First-principles data

With r2SCAN+rVV10, we obtain for tetragonal (P42/nmc) Hf0.5Zr0.5O2 with Ga on 6.25% of the cation sites and F on 3.12% of the anion sites (stress-free, one quasi-random Hf15Zr15Ga2O62F2 cell) (remark: the tetragonal cell is distorted, and is tetragonal only on average; the cell is held, and may deform if free) an effective polar phonon frequency of 184 cm-1.
Calculations on the reactant complex of the gas-phase protolysis NiCp2 + HCOOH → Ni(HCOO)Cp + CpH (triplet electronic state) with ωB97X-D3(BJ) yield a H-C distance (bond that the reaction forms) of 2.65 Å and a H-C Mayer bond order (bond that the reaction forms) of 0.00.
With r2SCAN+rVV10//rev-vdW-DF2, we obtain for the reaction CH3C* → CH2C* + H* on Al-terminated γ-TiAl(110) (remark: not checked against measurements; the slab's lower magnetic state isn't used) a reaction energy (each species adsorbed separately) of 0.02 eV.
Calculations on CH2NHC(ads) → CHNHC(ads) + H(ads) on the Ni(111) surface with harmonic transition-state theory on r2SCAN+rVV10//rev-vdW-DF2 (remark: the same calculation in rev-vdW-DF2 missed its lab check on barriers) yield a log10 of the forward rate constant in s⁻¹ (200 °C) of 6.8, a log10 of the forward rate constant in s⁻¹ (300 °C) of 7.9, a log10 of the forward rate constant in s⁻¹ (400 °C) of 8.7 and a log10 of the backward rate constant in s⁻¹ (300 °C, per site at unit coverages) of 8.0.
Calculations on gaseous RuEt⁻ (triplet, anion of: ethylruthenium) with PBE0-D3(BJ)//ωB97X-D3(BJ) (remark: the singlet is spin-contaminated, so the true gap is probably about twice this) yield an electronic energy of the singlet relative to the triplet of 0.53 eV.
Calculations on polar orthorhombic (Pca21) ZrO2 with Ga on 6.25% of the cation sites and compensating vacancies on 1.56% of the O sites (coherently strained (111) film, +1% biaxial, disorder represented by one Zr30Ga2O63 quasirandom cell, single ferroelectric domain, 1-axis long, 3-axis parallel to the fluorite-referenced polarization) with GGA-PBEsol (remark: not checked against measurements) yield a piezoelectric constant e33 of -1.18 C/m², a piezoelectric constant e31 of -1.54 C/m², a piezoelectric constant e32 of -1.82 C/m², a piezoelectric constant e15 of -0.26 C/m² and a piezoelectric constant e24 of 0.99 C/m².
With PW6B95-D3(BJ)//ωB97X-D3(BJ), we obtain for the gas-phase oxidative addition RhCl(CO) + SiH2Cl2 → Rh(SiH2Cl)Cl2(CO) (remark: the same calculation in ωB97M-V missed its lab check on activation energies; a lower saddle may exist) a transition-state enthalpy at 298 K (relative to the separated reactants, singlet path, step 1 of 2) of -33.8 kJ/mol.
With r2SCAN+rVV10, we obtain for the band of the O-C stretch of CH3 bonded to O (mixed with the Si-O stretch of O bonded to C and Si; skeletal bend at Si bonded to four O; 8 modes per cell) on low-cristobalite SiO2(101) (OCH3 coverage: 4.9 nm⁻²) (cell covering 1.6 square nanometres) a mean length of the stretching bonds of 1.427 Å, a Cartesian force constant between the bond's two atoms (along the bond) of 20.9 eV/Å² and a share of the named motion in the band of 49 %.
With r2SCAN+rVV10, we obtain for polar orthorhombic (Pca21) ZrO2 with Y on 12.5% of the cation sites and compensating vacancies on 3.12% of the O sites, with the dopants filling adjacent cation planes in turn, normal to the polar phase's b axis (stress-free, Zr28Y4O62 cell) (remark: the polar phase is strongly distorted) a volume per cation site of 34.46 Å³ and a mean polar displacement of the anions from their fluorite sites of 0.222 Å.
With ωB97M-V/SMD//B3LYP-D4, we obtain for TS1 for Si-O hydrolysis of SiF3-OSi(OSiH3)3 (SiO2 cluster model) in water (3 further explicit waters, in pure water, associative path; at this point: Si-O forms) a Si-O Wiberg bond order (bond to the leaving group) of 0.75, an intrinsic atomic orbital charge on the central Si of 2.08 e, an intrinsic atomic orbital charge on the leaving O of -1.01 e and a Si-O Wiberg bond order (forming bond) of 0.21.
With r2SCAN + Boltzmann transport with a constant mean free path, we obtain for Ir2Al9 (P2_1/c) (r2SCAN-relaxed structure, a < b < c) (remark: this method missed its lab check) an apparent carrier density from the size of the mean Hall coefficient at 295 K of 2.48 ×10²² cm⁻³ and a Hall mobility at 295 K per nm of mean free path of 0.847 cm²/(V s).
Calculations on the NH2O⁻-induced splitting of the Si–N bond of the water-solvated silicon nitride cluster Si(NHSiH3)3-NH2 (3 additional explicit water molecules, 1 M etchant, associative mechanism) with PBE0-D3(BJ)/SMD//B3LYP-D4 (remark: this method missed its lab check) yield a Gibbs energy of the third intermediate relative to the separated reactants (adduct, 25 °C) of 45.3 kJ/mol, a Gibbs energy of the fourth transition state relative to the separated reactants (Si-N breaks, 25 °C) of 48.8 kJ/mol and a Gibbs energy of the product complex relative to the separated reactants (25 °C) of -22.7 kJ/mol.